TASK gives an O vacancy with added H near the interface of amorphous HfO2 on amorphous In2O3 (1.0 Å into the amorphous HfO2 from interface 1) (remark: one site in one model; the passivant doesn't stay bonded at the defect; a nearby site is lower; a lower state of another sort isn't counted; its depth differs with its charge; the same calculation in HSE06 missed its lab check) a thermodynamic charge-state transition energy (+3/+1) measured from the valence band top of amorphous In2O3 of 1.89 eV.